DFT results

With r2SCAN, we obtain for the (001) surface plane of GeS2 (germanium(IV) sulfide) (I-42d) (terminated by half a plane of Ge over 2 S, from the bulk band edges) an E_vac − E_CBM of 3.9 eV.

Calculations on the Ge4Te3Se(001) surface (P2/c) (terminated by 2 Ge over Te3Se, from the bulk band edges) with r2SCAN+rVV10 yield an ionisation energy of 4.3 eV.

With r2SCAN, we obtain for a neutral Na vacancy in Na3VO3S (R3c) (Na-rich) an unrelaxed defect formation energy of 4.64 eV and a ΔM_tot of 1 μB.

Calculations on a missing gallium atom in GaAlP2 (P-4m2) with r2SCAN with HSE06 band edges (remark: further charges may be stable) yield a ZPL for capture of a valence-band hole (initial charge state -2) of 1.23 eV, a Franck-Condon shift dFC for capture of a hole by a center of charge -2 of 0.15 eV, a mean phonon energy of the q → q + 1 hole-capture transition with q = -2 of 34 meV, a lower bound on the Huang–Rhys factor S for hole capture in charge state -2 of 4.5, a classical activation energy for non-radiative capture of a hole by the defect with charge -2 of 1.90 eV and a free-to-bound emission peak (radiative hole capture, initial q = -2) of 1.08 eV.

With r2SCAN+rVV10 with HSE06 band edges, we obtain for a missing aluminum atom in Sr3AlAs3 (Cmce) (in the growth that favours it most) (remark: further charges may be stable) a defect formation energy ΔHD,q (q = +3, EF = EV) of 1.23 eV, a defect formation energy ΔHD,q (q = +2, EF = EV) of 1.48 eV, a defect formation energy ΔHD,q (q = +1, EF = EV) of 1.72 eV, a defect formation energy ΔHD,q (q = 0, EF = EV) of 2.20 eV, a defect formation energy ΔHD,q (q = -1, EF = EV) of 2.42 eV and a defect formation energy ΔHD,q (q = -2, EF = EV) of 2.96 eV.

Calculations on the (210) surface of NiHfF6 (Fm-3m) (ending in F (out of NiHfF4) over half a plane of F, NiHfF3 (out of NiHfF4) and 2 F, from the bulk band edges) with r2SCAN+U yield an E_vac − E_CBM of 3.8 eV.

Calculations on the (111) surface of Ba2InIrO6 (Fm-3m) (ending in BaO3 over Ir) with r2SCAN yield an E_vac − EF of 4.2 eV.

Calculations on the (11-20) surface of Ba3W2O9 (R-3c) (ending in Ba3O2 over O, from the bulk band edges) with r2SCAN yield an E_vac − E_CBM of 0.6 eV.

With r2SCAN with HSE06 band edges, we obtain for a niobium atom occupying a hafnium lattice site in Y4Hf3O12 (P-1) (site 2i at 0.49 0.99 0.75) (remark: further charges may be stable) a number of unpaired electrons in the +1 charge state of 0.00, a number of unpaired electrons in the 0 charge state of 1, a number of unpaired electrons in the -1 charge state of 2 and a number of unpaired electrons in the -3 charge state of 2.

Calculations on the (111) surface of Rh2MnGa (Fm-3m) (ending in Mn over Rh) with r2SCAN yield an E_vac − EF of 3.9 eV.

With HSE06, we obtain for an erbium atom occupying a zinc lattice site in Zn8TeSe7 (F-43m) (site 16e at 0.62 0.62 0.62) (remark: 4f levels left out) a transition level ε(+/0) measured from the VBM of 2.05 eV and a transition level ε(+/0) measured down from the CBM of 0.02 eV.

Calculations on an iron atom occupying a hafnium lattice site in HfOS (hafnium oxysulfide) (P2_13) with r2SCAN with HSE06 band edges yield a ZPL for capture of a valence-band hole (initial charge state -2) of 2.42 eV, a Franck-Condon shift dFC for capture of a hole by a center of charge -2 of 0.41 eV, a mean phonon energy of the q → q + 1 hole-capture transition with q = -2 of 50 meV, a lower bound on the Huang–Rhys factor S for hole capture in charge state -2 of 8.2, a classical activation energy for non-radiative capture of a hole by the defect with charge -2 of 2.49 eV and a free-to-bound emission peak (radiative hole capture, initial q = -2) of 2.01 eV.